DFT results

At the HSE06@PBE level, alpha-WO₃ (P4/ncc, #130) shows a calculated band gap of 2.81 eV. When WO3 (P21/c) is measured, the band gap is 2.8 eV (approximate).
According to GGA-PBE, KHgSb (P6₃/mmc, #194) (-4.5% uniaxial strain along [1-100]) has an energy relative to the unstrained cell of 10.10 meV/atom and a uniaxial stress, positive in tension of -2.125 GPa.